Calculated properties

gaseous SnMe3(OSiMe3), name: trimethyl(trimethylsiloxo)tin by ωB97M-V//ωB97X-D3(BJ) (remark: the ion is at best metastable) → residual weight of the relaxed anion's extra-electron orbital after projecting out the occupied free-atom shells 5 %, root-mean-square (RMS) radius of the orbital occupied by the extra electron in the geometry-optimized anion 2.2 angstrom
gaseous W(CO)2(NO), name: dicarbonyl(nitrosyl)tungsten by ωB97M-V//ωB97X-D3(BJ) (remark: a ground state's spin is unsure; spin-contaminated) → residual weight of the relaxed anion's extra-electron orbital after projecting out the occupied free-atom shells 8 %, root-mean-square (RMS) radius of the orbital occupied by the extra electron in the geometry-optimized anion 2.1 angstrom
gaseous IrF(CO)2, name: dicarbonylfluoroiridium by ωB97M-V//ωB97X-D3(BJ) → residual weight of the relaxed anion's extra-electron orbital after projecting out the occupied free-atom shells 9 %, root-mean-square (RMS) radius of the orbital occupied by the extra electron in the geometry-optimized anion 1.9 angstrom
gaseous SnMe3(SiCl3), name: trimethyl(trichlorosilyl)tin by ωB97M-V//ωB97X-D3(BJ) → residual weight of the relaxed anion's extra-electron orbital after projecting out the occupied free-atom shells 7 %, root-mean-square (RMS) radius of the orbital occupied by the extra electron in the geometry-optimized anion 2.5 angstrom
gaseous AlMe2(NEt2), name: (diethylamido)dimethylaluminium by ωB97M-V//ωB97X-D3(BJ) (remark: the ion is at best metastable) → residual weight of the relaxed anion's extra-electron orbital after projecting out the occupied free-atom shells 19 %, root-mean-square (RMS) radius of the orbital occupied by the extra electron in the geometry-optimized anion 2.8 angstrom
gaseous SnMe3(NH2), name: amidotrimethyltin by ωB97M-V//ωB97X-D3(BJ) (remark: the ion is at best metastable) → residual weight of the relaxed anion's extra-electron orbital after projecting out the occupied free-atom shells 12 %, root-mean-square (RMS) radius of the orbital occupied by the extra electron in the geometry-optimized anion 2.6 angstrom
gaseous SnMe3(NHtBu), name: (tert-butylamido)trimethyltin by ωB97M-V//ωB97X-D3(BJ) (remark: the ion is at best metastable) → residual weight of the relaxed anion's extra-electron orbital after projecting out the occupied free-atom shells 7 %, root-mean-square (RMS) radius of the orbital occupied by the extra electron in the geometry-optimized anion 2.5 angstrom